Calculated properties

1. barium zirconium tin oxide Ba2ZrSnO6 in P4/mmm: SevenNet-0 (machine-learned potential) elastic constant C44 81.70 GPa, VRH Poisson's ratio 0.257, longitudinal sound speed in the polycrystalline material 6.361 km/s, speed of sound (shear waves, polycrystal) 3.640 km/s, elastic Debye temperature θ_D 487.8 K